First-principles data

When a vanadium substitutional on indium in Sr3In2P4 in Pnnm is calculated with r²SCAN+rVV10 with HSE06 band edges, the unpaired electrons (charge +2) is 0.00, the unpaired electrons (charge +1) is 1, the unpaired electrons (charge 0) is 2 and the unpaired electrons (charge -1) is 3.
When a hafnium substitutional on zinc (Hf_Zn) in sphalerite ZnTe is calculated with r²SCAN+rVV10 with HSE06 band edges, the unpaired electrons (charge +2) is 0.00, the unpaired electrons (charge +1) is 1, the unpaired electrons (charge -1) is 1 and the unpaired electrons (charge -2) is 0.00.
When Li on Be's site in Ag2BeSnS4 in I-4 (in the growth that favours it most) is calculated with r²SCAN with HSE06 band edges, the formation energy with Fermi level at valence band top (charge +1) is 1.04 eV, the formation energy with Fermi level at valence band top (charge 0) is 1.16 eV and the formation energy with Fermi level at valence band top (charge -1) is 1.32 eV.
We ran DFT-r2SCAN on a self-trapped hole polaron in InAlN2 in Pna21 (remark: no self-trapped carrier was found) and found that its trapping energy is 0.00 eV.